Simulation summary

| Crystal | Symmetry | Case | Functional | Remark | Result |
|---|---|---|---|---|---|
| Y4AuTe3 | Pm-3m, #221 | temperature: 300 | r2SCAN+rVV10 | without scattering by electrons; metallic, and in good metals electrons carry most of the heat; the lattice part leaves out scattering by electrons, so may be too high | largest principal value of the r2SCAN BTE lattice thermal conductivity tensor at 300 K 10.25 W/(m K); Tr(κ_L)/3 of the isotopically pure material at 300 K (BTE, r2SCAN functional) 10.35 W/(m K); κ_ph,a (300 K, r2SCAN BTE) 10.25 W/(m K); κ_L along b at 300 K (r2SCAN, phonon BTE) 10.25 W/(m K); lattice thermal conductivity along the c axis at 300 K (BTE, r2SCAN) 10.25 W/(m K) |
| C14 Laves phase KNa2 | - | - | DFT (r2SCAN) | - | B_0 6 GPa |
| Zr3WN6 | I213, #199 | - | DFT (r2SCAN) | - | volumetric mass density 7.19 g cm⁻³; cohesion energy 6.77 eV atom⁻¹ |
| LiSn3AsTe5 | R3m, #160 | - | hybrid DFT (HSE06) | - | calculated band gap E_g 0.00 eV |
| AgZn2InS4 | I-42m, #121 | bands: hse06, direction: fastest, kelvin: 300, field: 100, length: 50, mass: 0.18, screening: 0.062 | ensemble Monte Carlo (on r2SCAN's valleys corrected by HSE06, with an input set by hand) | with an input chosen by hand | electron ⟨v⟩ over the first 50 nm travelled at F = 100 kV/cm 2.13 10⁷ cm/s; electron mobility parallel to the electric field (Monte Carlo) 480 cm² V⁻¹ s⁻¹ |
| YGaS3 | Ama2, #40 | - | r2SCAN+rVV10 | - | net magnetization 0.00 Bohr magnetons per atom |
| K2GeSe4 | P21/c, #14 | (210) facet | r2SCAN+rVV10 | - | γ_surf 0.28 J/m^2 |
| Ag3NSeO3 | R3c, #161 | (10-11) facet | DFT (r2SCAN) | - | γ_surf 0.50 J/m^2 |